Q: What does TASK give for an O vacancy with added N near the interface of amorphous Al2O3 on amorphous InGaZnO4 (6.6 Å into the amorphous InGaZnO4 from interface 2) (remark: one site in one model; shallow levels aren't counted; the defect moves or rebonds away from this site; includes a wider rearrangement of the stack; a more oxidized form may be more stable)?
A: The most stable defect charge state with the Fermi energy at the amorphous InGaZnO4 valence-band edge is 5 e and the q at E_F = E_CBM of amorphous InGaZnO4 is -1 e.

Q: What does HISS give for an O vacancy with added N near the interface of amorphous SiO2 on amorphous InGaZnO4 (1.2 Å into the amorphous InGaZnO4 from interface 2) (remark: one site in one model; shallow levels aren't counted; the defect moves or rebonds away from this site; includes a wider rearrangement of the stack; a more oxidized form may be more stable; a charge that is stable in HSE06 wasn't tried in r2SCAN)?
A: The most stable defect charge state with the Fermi energy at the amorphous InGaZnO4 valence-band edge is 5 e.